r2SCAN gives tetragonal Au₃Cd₅ (I4/mcm) a net spin moment of 0.00 Bohr magnetons per atom. r2SCAN gives hexagonal SrCuGe (P6₃/mmc) a net spin moment of 0.00 Bohr magnetons per atom. r2SCAN gives tetragonal YZrCN (P4/mmm) a net spin moment of 0.00 Bohr magnetons per atom. r2SCAN+rVV10 gives monoclinic BSeBr (P2₁/c) a net spin moment of 0.00 Bohr magnetons per atom. r2SCAN predicts that CsPd4CdTe2 (P4/mmm) has a net spin moment of 0.00 Bohr magnetons per atom. r2SCAN gives tetragonal Ag₃PS₄ (I4̄2m) a net spin moment of 0.00 Bohr magnetons per atom. r2SCAN+rVV10 predicts that orthorhombic Li₂CdSiS₄ (Pmn2₁) has a net spin moment of 0.00 Bohr magnetons per atom. r2SCAN+rVV10 gives monoclinic Ba₂SiTe₄ (P2₁/m) a net spin moment of 0.00 Bohr magnetons per atom. r2SCAN+rVV10 predicts that cubic CrSeI (F4̄3m) has a net spin moment of 1.00 Bohr magnetons per atom. r2SCAN+rVV10 gives CsInBr2Cl (I4/mmm) a net spin moment of 0.00 Bohr magnetons per atom. r2SCAN gives tetragonal Ti₂Rh (I4/mmm) a net spin moment of 0.00 Bohr magnetons per atom. r2SCAN+rVV10 gives monoclinic KBiP₂S₆ (Pc) a net spin moment of 0.00 Bohr magnetons per atom.